Simulation summary

At the HSE06 on r2SCAN geometries level, an O atom (neighbours Ga at 1.84 Å (which has 4 O), In at 2.10 Å (4 O), In at 2.14 Å (4 O); 3.48 Å from the defect) at an O vacancy (charge 0; the missing O was bonded to 3 In and 1 Zn; nearest metals In at 1.7 Å, Zn at 2.0 Å, In at 2.5 Å, In at 2.9 Å and In at 2.9 Å) in amorphous InGaZnO₄ with a low mass density of 5.53 g cm⁻³ (remark: such values missed their lab check; a learned potential made the glass) shows a ¹⁷O NMR quadrupolar coupling parameter C_Q of 5.78 MHz and an electric-field-gradient (EFG) asymmetry η of 0.24.

According to transition-state theory on r2SCAN+rVV10, one NH3 molecule in reduced-density amorphous SiO₂ (at one cell's bottleneck, in a ring of 9 Si and 9 O atoms, centred 2.58 Å from the nearest atom of the undisturbed glass, closest contact H to O 2.24 Å) (remark: not checked against measurements; the glass is a bond-switching model; may hold only below about 10^2 Pa; uncertain by an order of magnitude or more; a real film may be far more permeable) has a log10 P at 25 °C for that cell (dilute-gas permeability P in mol/(m·s·Pa)) of -13.0.

At the transition-state theory on rev-vdW-DF2//r2SCAN+rVV10 level, the reaction CH3O3S* → CH3O2S* + O* at a full inhibitor layer of methanesulfonic acid (bound by MeSO3H → CH3SO3* + ½ H2; 5.4 per nm²) on pristine Cu(111) (1.48 nm² cell) (remark: r2SCAN+rVV10 missed its lab check on layers' densities and losses; faster ways of decomposing weren't searched; other bonds change too; the initial surface has a lower form; the product can fall back, so it assumes a further step that takes 1 s; the products may lie far above their lowest places) shows a common logarithm of the net per-site reaction rate in s⁻¹ at 150 °C, competition from other reactions ignored of -8.3, a common logarithm of the net per-site reaction rate in s⁻¹ at 250 °C, competition from other reactions ignored of -6.7, a common logarithm of the net per-site reaction rate in s⁻¹ at 350 °C, competition from other reactions ignored of -5.6 and a common logarithm of the net per-site reaction rate in s⁻¹ at 450 °C, competition from other reactions ignored of -4.8.

At the binary-encounter-Bethe (BEB) theory on Hartree-Fock orbitals with an ωB97M-V threshold level, gaseous MnF3 (name: manganese trifluoride) (remark: not checked against measurements; its ionization threshold is unsure; Hartree-Fock's electronic state may differ from DFT's) shows a total electron ionization cross section at 15 eV of 0.0375 Å², a total electron ionization cross section at 20 eV of 0.506 Å², a total electron ionization cross section at 30 eV of 2.17 Å², a total electron ionization cross section at 50 eV of 4.08 Å², a total electron ionization cross section at 70 eV of 4.97 Å² and a total electron ionization cross section at 100 eV of 5.49 Å².

At the rev-vdW-DF2 level, MoOCl₂ on tetragonal MoSi₂(112) with Si termination (remark: this method missed its lab check on binding energies; some starts fell apart, so it may be short-lived) shows a free energy of adsorption with harmonic vibrational contributions at 200 °C and 10 Pa of -2.58 eV, a free energy of adsorption with harmonic vibrational contributions at 300 °C and 10 Pa of -2.28 eV and a free energy of adsorption with harmonic vibrational contributions at 400 °C and 10 Pa of -1.98 eV.

At the a collision-limit estimate on ωB97M-V//PBE0-D3(BJ) level, the gas-phase reaction ReEt(CO)5 → Re(CO)5 + Et (remark: not checked against measurements) shows an upper bound on log10(k∞/s⁻¹) at 200 °C of -5.0, an upper bound on log10(k∞/s⁻¹) at 300 °C of -0.8 and an upper bound on log10(k∞/s⁻¹) at 400 °C of 2.2.

According to RPBE//rev-vdW-DF2, the reaction Ir(C2H4)2Cp(g) → Ir(s) + 23/4 C(s) + 13/4 CH4(g) (remark: this method missed its lab check, putting depositions too far uphill) has a ΔE_elec of reaction of -4.32 eV, a Gibbs reaction energy at 200 °C, all gases at 1 bar each of -5.63 eV, a Gibbs reaction energy at 300 °C, all gases at 1 bar each of -5.88 eV and a Gibbs reaction energy at 400 °C, all gases at 1 bar each of -6.11 eV.

At the DLPNO-CCSD(T)/CBS//B3LYP-D4 plus ωB97M-V/SMD solvation with no outer waters and a literature proton hydration energy level, the aqueous-phase conversion of [NbOF(OH)₃(H₂O)]⁻ to [NbOF(OH)₄]²⁻ with release of H⁺ (remark: the same calculation in ωB97M-V/SMD missed its lab check; the method's mean absolute error on like measurements is 4.4 log units) shows a dissociation constant (pKa, 25 °C) of 16.0.

According to DD-r2SCAN, a Si dopant on a Zr site in monoclinic ZrO₂ (net spin 0 μB at charge 0 and 1 μB at charge -1, in a metastable form at charge -1) has a mass-weighted displacement ΔQ between charge states 0 and -1 of 1.91 amu^½ Å and a ΔR_max between charge states 0 and -1 of 0.23 Å.

At the RPBE//rev-vdW-DF2 level, the surface reaction Al(N(CH₃)₂)2Cl(ads) → Al(N(CH₃)₂)Cl(ads) + N(CH₃)₂(ads) on RuAl(100) with Al termination shows a forward barrier Ea,fwd, referenced to the adsorbed reactant of 0.86 eV and an energy of the activated complex relative to the reactant in the gas phase of -0.73 eV.

At the optB88-vdW on rev-vdW-DF2 geometries level, an ordered monolayer of the phosphonic acid C8H19O3P (R-PO(OH)2 → RPO3H* + H*, R = octyl, H* on a surface anion) on bare (101) surface of anatase TiO₂ (5.17 molecules per nm², 2 per cell) (remark: not checked against measurements; protons moved, so the layer isn't quite the equation's product) shows a ΔE_rxn per molecule (vs uncoated surface + gas, negative if favourable) of -2.89 eV.

According to PBEsol ΔSCF on r2SCAN+rVV10 geometries, an O atom (in C4H10AlO; bonded to C and Al) of reacted AlMe2(OiPr) (split into C4H10AlFO (with F from the slab, on F) and CH3 (on Si)) on β-Si3N4(0001) with 6.0 F and 6.0 NH per nm² (coverage 0.67 per nm²) (remark: its lab check passed, but had no case like this; other products may be lower) has an O 1s BE (vs. E_vac of the adsorbate-free surface, one-point calibration to experiment) of 536.14 eV.

According to r2SCAN-D4//ωB97X-D3(BJ), the dissociative attachment process e + GaF₃(C₂H₄) → F⁻ + GaF₂(C₂H₄) in the gas phase (remark: not checked against measurements) has a 0 K thermochemical limit for the reaction of 1.79 eV.

At the r2SCAN+rVV10 level, Hf(NEtMe)4 adsorbed on Mo(110), with half a layer of O in threefold hollows (2×1) (coverage 0.55 per nm², intact) (remark: at best metastable, as a reacted form is lower in r2SCAN+rVV10) shows a shortest bond length between an N atom of the adsorbate and an Mo atom of the surface of 2.42 Å, a shortest bond length between an Hf atom of the adsorbate and an O atom of the surface of 2.22 Å, a largest change in Hf-N bond length on adsorption of 0.293 Å, a largest change in C-N bond length on adsorption of 0.045 Å and a largest change in C-H bond length on adsorption of 0.015 Å.

As measured, CoSi2 (CaF2 structure, Fm-3m) at ambient pressure has a = 5.356 Å (298 K). At the PBEsol level, CoSi₂ (space group No. 225) (fluorite-type structure, under a constant hydrostatic pressure of 4 GPa) shows a lattice parameter along the a axis of 5.280 Å.

According to PBEsol, the band of the bend of SiH bonded to three Si (2 modes per cell) at the reacting site after the step SiH2* → SiH* + H* (bridging neighbouring atoms of two dimers in one row (Si and Ge)) on otherwise clean Si(001)-(2×1) surface (2.4 nm² cell) (remark: not checked against measurements; the product may have lower forms) has an infrared intensity per cell for polarization perpendicular to the surface of 0.0 km/mol.